{"formula": "tetragonal CuGaO", "sg": "P4/nmm", "xc": "DFT-r2SCAN", "formation energy [eV per atom]": -0.91}
{"formula": "monoclinic SrCrCoPdP₃", "sg": "Pc", "xc": "DFT-r2SCAN", "formation energy [eV per atom]": -0.72}